Simulation summary

rock-salt BaO was studied in AFQMC, where its atomic volume equals 21.2 Å³ per atom.
Sn₃Si₂ (space group Imm2) was studied in HISS (remark: doubtful), where its computed minimum direct band gap equals 0.402 eV.
Nb₃VC₂Si₂ (space group Pm) was studied in r²SCAN, where its density ρ equals 6.362 g/cm³, its average nearest-neighbor distance equals 2.210 Å, its cell parameter a equals 5.398 Å, its unit cell dimension b equals 3.162 Å, its unit cell dimension c equals 6.476 Å and its conventional-cell β equals 104.5 deg.
Within PBEsol, HfRhCo₄ (space group F4̄3m) (remark: without LO-TO splitting) is found to have a highest phonon wavenumber at q = 0 (without LO–TO splitting) of 360 1/cm.
Within rVV10, Pd₃SeS₅ (space group P3m1) is found to have a c44 of 23.61 GPa and a ν_H of 0.284.
Within HSE06, Zr₂Cd (space group P6₃/mmc) is found to have a density of states N(E) averaged over approximately E_F ± 0.2 eV of 1.123 states/eV per atom.
Cs₂RbIrH₆ (space group Fm3̄m) was studied in BEEF-vdW, where its atomic volume equals 18.9 Å³ per atom.
HgSnGaF₆ (space group P3) was studied in rVV10, where its density ρ equals 6.287 g/cm³, its average nearest-neighbor distance equals 2.068 Å, its cell parameter a equals 5.740 Å, its unit cell dimension c equals 4.657 Å and its average distance from the Hg site to its 6 nearest neighbors equals 2.675 Å.
HfNb₂O₄ (space group I4₁/amd) (with the lattice vectors of HfV₂O₄) was studied in LDA, where its density of states N(E) averaged over approximately E_F ± 0.4 eV equals 0.283 states/eV per atom.
Within LDA, antifluorite Mg₂Si (+2% (001) biaxial strain) is found to have an E(ε) − E(0) of 6.737 meV per atom and a mean biaxial stress (tension positive) of 2.581 GPa.
Cs2ThBr5I (space group I4mm) (-0.8% uniaxial strain along [100]) was studied in PBE0, where its atomic volume equals 43.9 Å³ per atom.
Within HSE06, PtCuAl2 (space group P-6m2) is found to have an atomic volume of 14.5 Å³ per atom.